First-principles data

An interstitial C atom (C(i)) in orthorhombic Sc2SnSb (No. 63) was studied in r²SCAN, where its binding energy for single-C insertion equals -1.68 eV, its excess volume of the cell with one added C atom over the pristine cell equals 10.8 Å^3 and its change in total cell magnetisation on addition of one carbon atom equals 0.00 μ_B.